Calculated properties

## tetragonal MoTaNb4Zr2Ge4 (No. 107)
r2SCAN meta-GGA results
formation energy: -0.47 eV/atom

## rhombohedral Al3Ga3ScSb7 (No. 160)
HSE06 hybrid DFT results
remark: doubtful: it includes the strain energy of another functional's geometry
formation energy: -0.30 eV/atom

## monoclinic Zn7SnSe4Te4 (No. 6)
r2SCAN+rVV10 results
formation energy: -0.37 eV/atom

## monoclinic Ru2Co3Si5 (No. 12)
DFT (PBEsol) results
formation energy: -0.56 eV/atom

## CdSiH6 (R-3)
r2SCAN meta-GGA results
formation energy: 0.19 eV/atom

## tetragonal Ti6MoNb (No. 123)
MACE-MPA-0 (machine-learned potential) results
formation energy: 0.06 eV/atom

## Ta2W3Ru4 (P-3m1)
HSE06 hybrid DFT results
formation energy: -0.04 eV/atom

## hexagonal SnSc3C2 (No. 194)
r2SCAN meta-GGA results
formation energy: -0.71 eV/atom

## tetragonal Al2Ba3O6 (No. 139)
HSE06 hybrid DFT results
remark: doubtful: it includes the strain energy of another functional's geometry
formation energy: -2.88 eV/atom
expt.: Al2Ba3O6 (Pa-3): formation enthalpy = -3508.3 kJ/mol (298 K)

## tetragonal CdBaCs2As2 (No. 107)
r2SCAN meta-GGA results
formation energy: -0.73 eV/atom

## orthorhombic Ni3Tl2Se4 (No. 69)
MACE-MPA-0 (machine-learned potential) results
formation energy: -0.31 eV/atom

## Sr2SnSb2 (Cmc21)
MACE-MPA-0 (machine-learned potential) results
formation energy: -0.75 eV/atom

## Ba2EuSb2 (P-3m1)
DFT (PBEsol) results
formation energy: -0.97 eV/atom

## tetragonal YO2 (No. 141)
DFT-LDA results
remark: doubtful: it includes the strain energy of another functional's geometry
formation energy: -2.77 eV/atom

## tetragonal Tl2PBi (No. 122)
PET-OMAD-S (machine-learned potential) results
formation energy: 0.25 eV/atom

## tetragonal AgSO4 (No. 82)
MACE-MPA-0 (machine-learned potential) results
remark: doubtful: it relaxed to a cell whose proportions differ from the given one's by over 8%
formation energy: -1.08 eV/atom